Computed values

We ran r²SCAN+rVV10 on Sc-doped rutile TiO2 with 2 Sc replacing Ti and 1 O vacancy per 24 formula units (lowest arrangement found, stress-free, space group P1, the ideal rutile cell's axes a ≤ b) (remark: not checked against measurements; the cell is polar, so this may be a frozen ferroelectric's response; undoped rutile TiO2 comes out much too soft; includes local shifts around the defects) and found that its ionic polarization calculated from formal charges is 1.5 μC/cm2.
When Ruddlesden-Popper Sr4Ti3O10 with 2 Sr replaced by K and 2 Ti replaced by Ta per 2 formula units (lowest arrangement found, stress-free, space group C2, the ideal Ruddlesden-Popper cell's axes a ≤ b) is calculated with r²SCAN+rVV10 (remark: not checked against measurements; the Ruddlesden-Popper cell can't hold tilts that may lower it; the cell is polar, so this may be a frozen ferroelectric's response; includes local shifts around the defects), the ionic polarization calculated from formal charges is 6.1 μC/cm2.
When the Ruddlesden–Popper (RP) compound Ba5Ti4O13 (stress-free, space group Fmm2, the ideal Ruddlesden-Popper cell's axes a ≤ b) is calculated with r²SCAN+rVV10 (remark: not checked against measurements; the cell is polar, so this may be a frozen ferroelectric's response), the ionic polarization calculated from formal charges is 17.4 μC/cm2.